Simulation summary

Q: What does r2SCAN+rVV10 give for the etch step (*N)2SiF2 + HCl(g) → (*N)SiClF2 + *NH (HCl breaking the Si-N back bond; once the site has reacted with 1 HF) on (10$\bar{1}$0)-oriented β-Si$_3$N$_4$ covered by NH$_2$ and NH species at respective areal densities of 4.5 and 4.5 per nm² (simulation cell of 1.32 nm²) (remark: a proton is already shared or passed in the adsorbed state; the saddle covers only a later part of the step)?
A: The zero-point energy correction to the barrier relative to the adsorbed reactant is -0.03 eV.